Calculations on Fe_B in cubic BAs (#216) with DFT-HSE06 (remark: this method missed its lab check on levels) yield a 300 K emission peak width (FWHM) for capture of a CBM electron by the 0 charge state of 0.22 eV.

With DFT-HSE06, we obtain for Zr_Sc in C-type Sc2O3 (at the 8a Wyckoff position with 6 O nearest neighbours, average distance 2.12 Å) (remark: a charge may not be stable; this method missed its lab check on levels) a free-to-bound emission linewidth at 300 K (hole capture in charge state 0) of 0.68 eV.

Calculations on H_N in cubic BN (#216) with DD-RSH-CAM yield a free-to-bound emission linewidth at 300 K (hole capture in charge state +1) of 0.96 eV.

Calculations on Ni_Sn in rutile SnO2 (#136) with DFT-HSE06 (remark: this method missed its lab check on levels) yield a free-to-bound emission linewidth at 300 K (hole capture in charge state -2) of 0.56 eV.